First-principles data

Compound; Space group; Case; Theory; Remark; Result
monoclinic ZrO2; P21/c; C on O's site next to a vacancy of O, charge -1, spin 1/2, on the O site with 4 Zr at a mean 2.21 Å and the O site with 3 Zr at a mean 2.09 Å, about C1 symmetry, nucleus: Zr with 6 O at 2.10 to 2.30 Å and 1 C at 2.19 Å, 6.19 Å from the atom with the most spin; HSE06; -; "Voronoi spin population of the atom 0.015 electrons; s-projected spin magnetization within the atom's PAW sphere 0.003 electrons; N_p↑ − N_p↓ in the atom's PAW sphere 0.001 electrons; d contribution to the site's PAW-sphere spin magnetisation 0.010 electrons"
noncrystalline SiO₂ surface with 4.1 OH per 100 Å²; -; "etch step (*O)2SiF2 + NH3(g) → (*O)SiF2(NH2) + *OH (NH3 breaking the Si-O back bond; once the site has reacted with 1 HF), at the Si that starts bonded to F at 1.57, F at 1.58, O at 1.59 and O at 1.61 Å, whose 1.59 Å bond breaks, 1.45 nm² cell"; HSE06-D3(BJ)//r2SCAN+rVV10 with a ωB97M-V cluster correction; "r2SCAN+rVV10 missed its lab check on barriers; a higher saddle may lie on the way; one patch of a glass that a learned potential made; one site of one small amorphous model; other bonds change too; the saddle covers only part of the step; the surface is metastable, as it has a lower form"; "activation energy E_a with respect to the adsorbed reactant state 1.53 eV; transition-state energy minus the sum of the isolated reactant energies 0.74 eV; reverse barrier height 0.69 eV"